| Formula | Space group | Theory | Directionally averaged hole effective mass (harmonic mean) [m₀] |
|---|---|---|---|
| K3HF2 | Immm | EV93 | 2.954 |
| CsNa2BiBr6 | R3 | r2SCAN+D3(BJ)-ATM | 2.600 |